- MnPtSe4 in C2/m: DFT-LDA (remark: not the ground state; doubtful: the moment doesn't fit the electron count, so bands are partly filled on this k-mesh) largest spin moment on one atom 2.942 μB
- Ga2AlBP4 in P3m1, neutral gallium vacancy defect (VGa) (site 1 of 2), 32 atoms/cell: GGA-PBEsol largest spin moment on one atom 0.323 μB